Simulation summary

According to PBEsol, Sc3GaN4 (space group R-3m) has a wavenumber of the lowest-lying optical phonon at the Brillouin zone centre (negative if imaginary) of 108.4 cm-1, a mean high-frequency relative permittivity of 10.35 and a direction-averaged n(0) of 3.218.

According to PBE, tetragonal Nb2 S5 (space group I4/mmm) has a wavenumber of the lowest-lying optical phonon at the Brillouin zone centre (negative if imaginary) of -51.46 cm-1.

According to PET-OMat-S (machine-learned potential), a two-dimensional crystal of S3 Sb4 Se1 Te2 (+2% uniaxial strain along the shortest lattice vector) has a wavenumber of the lowest-lying optical phonon at the Brillouin zone centre (negative if imaginary) of -30.17 cm-1.

At the PBE level, tetragonal SiS2 (space group I-42d) shows a wavenumber of the lowest-lying optical phonon at the Brillouin zone centre (negative if imaginary) of 114.2 cm-1.

At the rev-vdW-DF2 level, h-BN (space group P6_3/mmc) ((0001) biaxial strain, ε = -0.5%) shows a wavenumber of the lowest-lying optical phonon at the Brillouin zone centre (negative if imaginary) of 34.34 cm-1.

At the PBEsol level, a two-dimensional crystal of Bi2 Ge1 Te4 (biaxial strain ε∥ = +1%) shows a wavenumber of the lowest-lying optical phonon at the Brillouin zone centre (negative if imaginary) of 28.62 cm-1.

At the rev-vdW-DF2 level, rhombohedral C1 Pt1 Si1 Sn1 (space group R3m) (external pressure of 16 GPa) shows a wavenumber of the lowest-lying optical phonon at the Brillouin zone centre (negative if imaginary) of 87.29 cm-1.

According to LDA, MgO (space group P42/mnm) has a wavenumber of the lowest-lying optical phonon at the Brillouin zone centre (negative if imaginary) of 103.7 cm-1, a mean high-frequency relative permittivity of 2.905, a direction-averaged n(0) of 1.705 and a refractive index difference ne − no of -0.017. In experiments on MgO (Fm-3m), the refractive index is 1.74 (mean index). In experiments on MgO (cubic, Fm-3m), the electronic permittivity is 2.964.

At the PBE level, Si-III (external pressure of 3 GPa) shows a wavenumber of the lowest-lying optical phonon at the Brillouin zone centre (negative if imaginary) of 152.0 cm-1.

At the PET-OMat-S+D3(BJ) (machine-learned potential) level, Al8Se5S3 (space group Pm) shows a wavenumber of the lowest-lying optical phonon at the Brillouin zone centre (negative if imaginary) of 22.70 cm-1.

According to r2SCAN, cubic Be4 S3 Se1 (space group P-43m) has a wavenumber of the lowest-lying optical phonon at the Brillouin zone centre (negative if imaginary) of 188.9 cm-1, a mean high-frequency relative permittivity of 5.107, a direction-averaged n(0) of 2.260 and a refractive index difference ne − no of 0.000.

According to SevenNet-0 (machine-learned potential), tetragonal Ba3 O5 V1 (space group I4/mcm) has a wavenumber of the lowest-lying optical phonon at the Brillouin zone centre (negative if imaginary) of -67.26 cm-1.

At the PBEsol level, a two-dimensional crystal of S4 Sn1 Zr1 (uniaxially strained in-plane by +3%, normal to a shortest lattice vector) (remark: doubtful) shows a wavenumber of the lowest-lying optical phonon at the Brillouin zone centre (negative if imaginary) of 25.01 cm-1.

According to MACE-MPA-0 (machine-learned potential), cubic Ca1 Li1 Nb1 O6 Sn1 (space group F-43m) has a wavenumber of the lowest-lying optical phonon at the Brillouin zone centre (negative if imaginary) of -249.5 cm-1.

At the AM05 level, trigonal B1 N2 Sc1 (space group P3m1) shows a wavenumber of the lowest-lying optical phonon at the Brillouin zone centre (negative if imaginary) of 192.8 cm-1.

At the PET-OMat-S (machine-learned potential) level, rhombohedral Mo3 N4 Ta1 (space group R-3m) shows a wavenumber of the lowest-lying optical phonon at the Brillouin zone centre (negative if imaginary) of -32.93 cm-1.

At the PET-OMat-S (machine-learned potential) level, trigonal Bi1 Co1 Cu1 Sn1 (space group P3m1) shows a wavenumber of the lowest-lying optical phonon at the Brillouin zone centre (negative if imaginary) of 106.4 cm-1.

According to PET-MAD-S 1.6 (machine-learned potential), Pb3Ge5 (space group Cm) has a wavenumber of the lowest-lying optical phonon at the Brillouin zone centre (negative if imaginary) of 29.95 cm-1.

According to SevenNet-0 (machine-learned potential), tetragonal C2 Mo1 Ta1 (space group P4/mmm) has a wavenumber of the lowest-lying optical phonon at the Brillouin zone centre (negative if imaginary) of 35.57 cm-1.

At the PBEsol level, MoAl (space group Cmmm) (+4.5% uniaxial strain along [100], other dimensions held) shows a wavenumber of the lowest-lying optical phonon at the Brillouin zone centre (negative if imaginary) of 92.67 cm-1.

According to PBE, 4H-ZnS (space group P63mc) (+2.4% biaxial strain in the (0001) plane) has a wavenumber of the lowest-lying optical phonon at the Brillouin zone centre (negative if imaginary) of 53.10 cm-1 and a mean high-frequency relative permittivity of 5.927. In the lab, unstrained ZnS (zinc blende, F-43m) shows an electronic permittivity of 5.1.

At the PBEsol level, monoclinic As1 Ga3 O12 P2 (space group C2) ((100) biaxial strain, ε = +1.6%) shows a wavenumber of the lowest-lying optical phonon at the Brillouin zone centre (negative if imaginary) of 45.30 cm-1, a mean high-frequency relative permittivity of 2.859 and a direction-averaged n(0) of 1.691.

According to PBE, tetragonal As1 Cd2 Rb1 S1 (space group I-4m2) has a wavenumber of the lowest-lying optical phonon at the Brillouin zone centre (negative if imaginary) of 21.71 cm-1.

According to PBE, trigonal F6 Li2 Sn1 (space group P-31m) has a wavenumber of the lowest-lying optical phonon at the Brillouin zone centre (negative if imaginary) of 164.9 cm-1, a mean high-frequency relative permittivity of 2.247, a direction-averaged n(0) of 1.499 and a refractive index difference ne − no of 0.005.

At the PBEsol level, tetragonal Mg2 S1 Se1 (space group P-4m2) ((001) biaxial strain, ε = -1%) shows a wavenumber of the lowest-lying optical phonon at the Brillouin zone centre (negative if imaginary) of 93.66 cm-1, a mean high-frequency relative permittivity of 4.465, a direction-averaged n(0) of 2.113 and a refractive index difference ne − no of 0.005.

According to r2SCAN, tetragonal Bi2 Th1 (space group P4/nmm) (external pressure of 2 GPa) has a wavenumber of the lowest-lying optical phonon at the Brillouin zone centre (negative if imaginary) of 42.28 cm-1.

At the MACE-MPA-0+D3(BJ) (machine-learned potential) level, tetragonal Ba2 S1 Se1 (space group P4/mmm) ((001) biaxial strain, ε = +1.2%) shows a wavenumber of the lowest-lying optical phonon at the Brillouin zone centre (negative if imaginary) of 57.33 cm-1.

According to PBEsol, ferroelectric LiNbO3 (space group R3c) (-0.8% uniaxial strain along [0001]) has a wavenumber of the lowest-lying optical phonon at the Brillouin zone centre (negative if imaginary) of 148.3 cm-1, a mean high-frequency relative permittivity of 5.509, a direction-averaged n(0) of 2.347 and a refractive index difference ne − no of -0.042. In experiments on unstrained LiNbO3 (R3c), the electronic permittivity is 4.5 (single crystal, at 1060 nm, square of refractive index at 1.06 um), the refractive index is 2.15 (at 1300 nm) and the size of the birefringence is 0.09 (single crystal, at 589 nm).

According to PBE, WN (space group P-6m2) (on the lattice of TaN) has a wavenumber of the lowest-lying optical phonon at the Brillouin zone centre (negative if imaginary) of 380.2 cm-1.

According to PBE, α-cristobalite SiO2 (external pressure of 6 GPa) has a wavenumber of the lowest-lying optical phonon at the Brillouin zone centre (negative if imaginary) of 77.70 cm-1.

According to LDA, rhombohedral Sb (space group R-3m) (+4.5% shear strain between [0001] and [1-100]) has a wavenumber of the lowest-lying optical phonon at the Brillouin zone centre (negative if imaginary) of 77.07 cm-1.

According to MACE-MPA-0 (machine-learned potential), trigonal Cd1 Mn3 Te4 (space group P-3m1) has a wavenumber of the lowest-lying optical phonon at the Brillouin zone centre (negative if imaginary) of 38.09 cm-1.